r²SCAN+rVV10 predicts that RaTiO3 (radium titanium oxide) (Pm-3m) has a modulus of rigidity of 117 GPa and a tensile modulus of 288 GPa. r2SCAN gives Nd3CuO6 (neodymium copper oxide) (C2/m) a modulus of rigidity of 51 GPa and a tensile modulus of 135 GPa. r²SCAN+rVV10 predicts that ordered AgIn0.5Al0.5Te2 (I-4) has a modulus of rigidity of 15 GPa and a tensile modulus of 41 GPa. r²SCAN+U predicts that Magnéli phase Ti7O13 has a modulus of rigidity of 93 GPa and a tensile modulus of 242 GPa.